Calculated properties

## GaPdRuZn (110) surface (F-43m), slab thickness = 8.5 Å
r2SCAN+rVV10 results
surface formation energy: 2.04 J/m2

## B2Cr3 (101) surface (P4/mbm), slab thickness = 6.3 Å
SevenNet-l3i5 (machine-learned potential) results
surface formation energy: 4.35 J/m2

## Ti7Rh (Immm), (100) surface, 7.7 Å film
vdW-DF2 results
remark: doubtful: it includes the strain energy of another functional's geometry
surface formation energy: 1.80 J/m2

## Ca3Ga3Ge2Rh (10-10) surface (P-62m), slab thickness = 17.8 Å
r2SCAN+rVV10 results
surface formation energy: 1.14 J/m2